| Crystal | Symmetry | Theory | Result | measured |
|---|---|---|---|---|
| CaLaNpO6 | #163 | r2SCAN + SOC | r2SCAN gap with the coupling 1.06 eV | - |
| La5Ru2Au2 | Cmce | DFT-r2SCAN | field gradient Vzz (Ru) -4.46 ×10²¹ V/m²; field gradient's asymmetry (Ru) 0.63; quadrupole coupling size (Ru) 49.6 MHz; highest NQR line (Ru) 14.0 MHz | - |
| lead(IV) oxide (PbO2) | #87 | DFT-r2SCAN | shear modulus 16.0 GPa; Young's modulus 44.7 GPa; Poisson ratio 0.40; density 7.49 g/cm³; hydrostatic bulk modulus 68.4 GPa; universal anisotropy index 17 | PbO2 (P42/mnm): density 9.37 g/cm³ (298 K); PbO2 (rutile type, P42/mnm): bulk modulus 175 GPa |
| Sr2Ni2In | #71 | DFT-r2SCAN | interband ε2 (0.5 eV) 54; interband ε2 (0.75 eV) 26; interband ε2 (1 eV) 26; interband ε2 (1.25 eV) 26; interband ε2 (1.5 eV) 19; interband ε2 (2 eV) 14 | - |
| Rb3AgNp2O9 | #164 | r2SCAN shifted to the HSE06 gap | calculated onset above band gap 0.55 eV; onset of direct absorption at 10 per μm 2.98 eV; direct absorption at 589 nm 0.00 per μm; efficiency of an ideal solar cell 0.5 μm thick by direct absorption 8.2 % | - |
| ScMg2Cu3 | #123 | DFT-r2SCAN | interband ε2 (0.5 eV) 110; interband ε2 (0.75 eV) 46; interband ε2 (1 eV) 21; interband ε2 (1.25 eV) 15; interband ε2 (1.5 eV) 15; interband ε2 (2 eV) 11 | - |
| Ti3Zn5 | Cmmm | DFT-r2SCAN | electrons per atom (filled shells, Ti 3d) 3.3; band centre from the Fermi level (filled shells, Ti 3d) -1.41 eV; electrons per atom (filled shells, Zn 3d) 9.9; band centre from the Fermi level (filled shells, Zn 3d) -7.32 eV | - |
| Li2Co12P7 | P-6 | DFT-r2SCAN | largest spin moment within a sphere 0.96 μB | - |
| B1 cerium mononitride | - | DFT-r2SCAN | elastic constant (C11) 236 GPa; elastic constant (C12) 65.7 GPa; elastic constant (C44) 76.1 GPa | - |
| AgCu3In4Te8 | #1 | DFT-HSE06 | calculated band gap 1.00 eV | - |
| La5Pt2O12 | C2/m | DFT-r2SCAN | site moments (Pt) 0.17 μB | - |
| Sr6Mg3Zn | P21/m | DFT-r2SCAN | resistivity times mean free path along worst axis 43.8 ×10⁻¹⁶ Ω m² | - |
| Ti2NbTe6 | #12 | r2SCAN+rVV10 | states at Fermi level with spin-orbit coupling 0.44 per eV per atom | - |
| C11H8Fe2O7Te2 | #2 | r2SCAN+rVV10 | volume 12.7 Å³/atom | - |
| Mn2Si4O11 | #2 | r2SCAN+U | volume 11.5 Å³/atom | - |
| Sc3HfAl8 | #156 | DFT-r2SCAN | plasma frequency 3.07 eV; rms Fermi velocity 3.64 ×10⁵ m/s; resistivity times mean free path 20.3 ×10⁻¹⁶ Ω m²; lowest plasma frequency 2.52 eV; highest plasma frequency 3.31 eV; resistivity times mean free path along best axis 17.3 ×10⁻¹⁶ Ω m² | - |
| Fe2RhAu | #139 | DFT-r2SCAN | sizes of spin moments (with spin-orbit coupling, Fe) 3.25 μB; sizes of spin moments (with spin-orbit coupling, Rh) 0.83 μB; net spin moment (with spin-orbit coupling) 7.18 μB per formula unit | - |
| ScSe2 | #12 | r2SCAN shifted to the HSE06 gap | refractive index at 589 nm (along b) 3.22; refractive index at 589 nm (at 23° from a) 3.42; refractive index at 589 nm (at 32° from c) 4.01 | - |
| BaNiCr2O8 | #148 | r2SCAN+U | shear modulus 35.2 GPa; Young's modulus 87.3 GPa; Poisson ratio 0.24; density 4.49 g/cm³; hydrostatic bulk modulus 54.0 GPa; universal anisotropy index 1.1 | - |
| Sr2Pd3AgAs4 | P-4m2 | DFT-r2SCAN | states at the Fermi level 0.30 per eV per atom | - |
| HgP2H4 | Cc | DFT-r2SCAN | electron mass (at 6° from the normal to the bc plane) 0.32 m_e; electron mass (along b) 0.92 m_e; electron mass (at 6° from c) 1.8 m_e | - |
| Rb3La2InO6 | #12 | DFT-HSE06 | calculated band gap 4.21 eV | - |
| YbRh6As4 | #187 | DFT-r2SCAN | electrons per atom (filled shells, Yb 5d) 2.0; electrons per atom (filled shells, Yb 4f) 13.7; band centre from the Fermi level (filled shells, Yb 4f) -0.31 eV; electrons per atom (filled shells, Rh 4d) 8.2; band centre from the Fermi level (filled shells, Rh 4d) -2.94 eV; electrons per atom (filled shells, As 4s) 1.5 | - |
| Ac3NiGa2O9 | #164 | r2SCAN+U | electrons per atom (filled shells, Ni 3d) 8.1; band centre from the Fermi level (filled shells, Ni 3d) -3.53 eV; electrons per atom (filled shells, Ga 4s) 0.4; band centre from the Fermi level (filled shells, Ga 4s) -6.66 eV; electrons per atom (filled shells, Ga 4p) 0.7; band centre from the Fermi level (filled shells, Ga 4p) -4.50 eV | - |
| K3Ce3PaSe8 | #166 | r2SCAN+rVV10 | energy of formation -1.93 eV/atom | - |
| La2MnO2Se2 | #115 | DFT-r2SCAN | mean Bader charge (La) 2.05 e; mean Bader charge (Mn) 1.07 e; mean Bader charge (O) -1.34 e; mean Bader charge (Se) -1.24 e | - |
| La4InSi3 | #25 | DFT-r2SCAN | mean Bader charge (La) 1.24 e; mean Bader charge (In) -1.03 e; mean Bader charge (Si) -1.31 e | - |
| YPt2Zn3 | Immm | DFT-r2SCAN | interband ε2 (3 eV) 11; interband ε2 (5 eV) 5.9 | - |
| Ca3RhAl3Si2 | #189 | DFT-r2SCAN | energy of formation -0.60 eV/atom | - |
| Sc6PuO12 | #148 | DFT-r2SCAN | nearest neighbours (Pu–O) 2.05 Å; nearest neighbours (Sc–O) 2.06 Å | - |
| Mg8PdCu2 | #12 | DFT-r2SCAN | unscreened plasma energy of free electrons 6.35 eV; least unscreened plasma energy over polarisations 5.59 eV; lowest plasmon 11.43 eV; plasmonic quality −ε1/ε2 at 633 nm 1.2; sunlight absorbed by an opaque piece 19 %; daylight through a 10 nm film 24 % | - |
| Sr2Ni4AlGe3 | #115 | DFT-r2SCAN | mean Bader basin volume (Sr) 17.1 Å³; mean Bader basin volume (Ni) 17.2 Å³; mean Bader basin volume (Al) 10.3 Å³; mean Bader basin volume (Ge) 19.8 Å³ | - |